[r2SCAN] Y3RhSi3 (C2/m, monoclinic), (001) surface, outermost layer YSi, subsurface YSi: workfunction = 3.00 eV
[r2SCAN] V4Al23 (P63/mmc, hexagonal), (10-10) surface, outermost layer V, subsurface 4 Al and 2 Al: workfunction = 4.49 eV